DFT results

Calculations on the polar Pca2₁ phase of Hf0.5Zr0.5O2 with 3.12 cat.% Ca and compensating vacancies on 1.56% of O sites ((111) film with ε_xx = ε_yy = -1% in the film plane, one quasirandom Zr16Hf15CaO63 supercell, monodomain, index 1 for the long axis, index 3 for the polarization direction relative to fluorite) with PBEsol (remark: not checked against measurements) yield a C44 of 83 GPa, a C55 of 83 GPa and a C66 of 118 GPa.